When substitutional beryllium on the boron site paired with a boron-on-nitrogen antisite in h-boron nitride (P6$_3$/mmc, no. 194) (at the measured lattice, charge 0, spin 1/2, about Cs symmetry, nucleus: B with 2 N at 1.41 to 1.47 Å and 1 B at 1.59 Å, 1.59 Å from the atom with the most spin, mean of 2 alike) is calculated with PBEsol on HSE06 geometries, the isotropic ¹¹B hyperfine coupling constant is -16.4 MHz, the A$_{dip}$(¹¹B) (A∥ = A$_{iso}$ + 2A_dip) is 3.35 MHz, the ¹¹B quadrupolar coupling constant C$_Q$ is 3.80 MHz and the ∫(ρ↑ − ρ↓) dV over the atom's Voronoi cell is 0.063 electrons.